Calculations on the point defect Ni_Cu in ZrCuGe2 (space group P4/nmm, no. 129) (sublattice concentration 1/8) with hybrid DFT (HSE06) yield an electronic density of states near the Fermi level (within about 0.4 eV) of 0.351 states/eV per atom.
Calculations on B substituting for C (next to 2 Ti and 4 Zr) in ZrTi2C3 (space group I4/mmm) (1 in 15) with PET-OMat-S (machine-learned potential) yield a substitution energy E_sub of 1.30 eV.
Calculations on Mg3Cu8In (space group Cm, no. 8) with DFT-PBEsol yield an a of 8.504 angstrom, a unit cell dimension b of 4.901 angstrom and a lattice parameter c of 8.528 angstrom.
With vdW-DF3-opt2, we obtain for an ultrathin sheet of HfZrS2Se2 (space group Cm, no. 8) (1-layer) (remark: doubtful: it includes the strain energy of another functional's geometry) a ΔE_f of -1.47 eV atom⁻¹.
Calculations on the (100) surface of Hf2Te (space group C2/m, no. 12) (7.5 Å thick layer) with hybrid DFT (HSE06) yield a vacuum work function of 3.95 eV.
Calculations on the point defect P_Se in AgIn5S4Se4 (space group P-42m, no. 111) (sublattice concentration 1/8) with hybrid DFT (HSE06) (remark: doubtful: it includes the strain energy of another functional's geometry) yield a substitution energy E_sub of 2.04 eV.
Calculations on the (001) surface of CaMgGe (space group Pnma, no. 62) (12.4 Å thick layer) with hybrid DFT (HSE06) yield a calculated E_g of 0.34 eV.
With BEEF-vdW, we obtain for the (110) surface of Au2AgZn (space group P4/mmm, no. 123) (10.4 Å thick layer) (remark: doubtful) a vacuum work function of 4.72 eV.
Calculations on Ti8Co5Ir3 (space group I4/mmm, no. 139) with vdW-DF-cx yield an electronic density of states near the Fermi level (within about 0.4 eV) of 1.031 states/eV per atom, a spin polarization near the Fermi level of 16.06 % and a maximum local spin moment of 1.161 μB.
With r2SCAN+D3(BJ)-ATM, we obtain for AlVO4 (space group Pnc2, no. 30) a calculated largest E_g near the Fermi energy of 2.303 eV and a calculated energy gap between occupied and unoccupied states of 2.303 eV.
With AM05, we obtain for the point defect v_O (q = 0) (next to 1 Hf, 1 Ti and 1 Zr) in HfZr2TiO8 (space group C2/m, no. 12) (36 atoms per supercell, pure elements as reference) (remark: doubtful: it includes the strain energy of another functional's geometry) an energy of formation of 6.56 eV.
With DFT-PBEsol, we obtain for Sr3V2AsO7 (space group Cm, no. 8) (middle dopant–dopant configuration) (remark: doubtful: the reference from which the result counts may be unsound) an energy change ΔE on forming the pair from isolated defects of -0.728 eV.
With DFT (r2SCAN), we obtain for Ba4Ni4SiGe7 (space group Cm, no. 8) a ΔE_f of -0.45 eV atom⁻¹.
With DFT (r2SCAN), we obtain for TiRu3P2 (space group Pmc21) an a of 3.750 angstrom, a unit cell dimension b of 6.813 angstrom, a lattice parameter c of 6.289 angstrom, a density of 8.537 g/cm^3, a mean NN distance of 2.339 angstrom and a shortest interatomic distance of 2.231 angstrom.
With DD-r2SCANH, we obtain for the point defect As_S (site 4 of 4) in RbIn5S8 (space group C2/m, no. 12) (sublattice concentration 1/16) (remark: doubtful) a calculated largest E_g near the Fermi energy of 1.336 eV.
Calculations on Pb substituting for Al in Y3AlN (space group Pm-3m) (1 in 7) with hybrid DFT (HSE06) yield an electronic density of states near the Fermi level (within about 0.4 eV) of 0.362 states/eV per atom.